Computed values

TlBiCdF6 (space group P-31c) | r²SCAN | energy above hull: 95 meV/atom | cohesive energy: 3.52 eV/atom | density: 5.89 g/cm³ | formation energy with spin-orbit coupling: -2.245 eV/atom